{"compound": "Cu2CdGeTe2S2", "space_group": "C2", "method": "DFT (r2SCAN)", "shear modulus [GPa]": 26, "Young's modulus [GPa]": 67}
{"compound": "Zn17Na2", "space_group": "#166", "method": "DFT (r2SCAN)", "net moment [μB per atom]": 0.00}
{"compound": "Ba3BiC3H3TeIF6", "space_group": "#143", "method": "rev-vdW-DF2", "net moment [μB per atom]": 0.00}
{"compound": "BiAl5Ga4Sb6As2", "space_group": "#1", "method": "r2SCANh", "calculated band gap with spin-orbit coupling [eV]": 1.31, "energy above competing phases [meV/atom]": 36}
{"compound": "SbB3N3", "space_group": "#147", "method": "r2SCAN+rVV10", "shear modulus [GPa]": 55, "Young's modulus [GPa]": 137}
{"compound": "Cu3GeO4", "space_group": "#12", "system": "temperature: 300", "method": "Boltzmann equation in r2SCAN+U", "mean width of the phonons, as a share of their frequency, at 300 K by the Boltzmann equation in r2SCAN+U [%]": 1.14, "share of the lattice thermal conductivity that is tunnelling between modes at 300 K by the Boltzmann equation in r2SCAN+U [%]": 0.91}
{"compound": "Al3W4B4", "space_group": "#137", "method": "r2SCAN+rVV10", "net moment [μB per atom]": 0.00}
{"compound": "MnRhO4", "space_group": "P21/c", "method": "r2SCAN+U", "shear modulus [GPa]": 108, "Young's modulus [GPa]": 280}
{"compound": "InNi3N", "space_group": "#221", "system": "spin-orbit: if heavy", "method": "r2SCAN with the coupling to phonons", "Sommerfeld coefficient γ in r2SCAN, with any correction for spin-orbit coupling [mJ/(mol K²)]": 4.29}
{"compound": "Ti2Cu3LiO6", "space_group": "#12", "method": "r2SCAN+U", "electronic permittivity": 6.27, "lowest optical vibration at Γ [cm⁻¹]": 19, "highest vibration at Γ, with the longitudinal shift [cm⁻¹]": 773, "lowest polar vibration [cm⁻¹]": 124, "static birefringence": 2.04}
{"compound": "CrB-type YGe(001) slab", "method": "DFT (r2SCAN)", "work function [eV]": 3.17}
{"compound": "LiAl4O5(OH)3", "space_group": "P21/m", "method": "DFT (r2SCAN)", "calculated band gap [eV]": 6.69}